Simulation summary

Compound  Case  Theory  Remark  top of the valence band relative to that in the wurtzite film after aligning at the anion sites [eV]  Bottom of the conduction band relative to that in the wurtzite film after aligning at the anion sites [eV]
Zn-Zr co-doped h-BN-like AlN (8.33% Zn, 8.33% Zr of cation sites), constrained to be planar  ε$_{xx}$ = ε$_{yy}$ = +1% referred to the wurtzite phase's (0001) plane, one SQS realization, Al$_{40}$Zn$_4$Zr$_4$N$_{48}$  HSE06 on r2SCAN+rVV10 geometries  not checked against measurements  0.87  0.29
layered hexagonal (held flat) GaN with Mg on 8.33% of the cation sites and Ti on 8.33% of the cation sites  clamped to the wurtzite phase's (0001) plane at 0% biaxial strain, one quasi-random Ga40Mg4Ti4N48 cell  HSE06 on r2SCAN+rVV10 geometries  not checked against measurements  0.46  0.37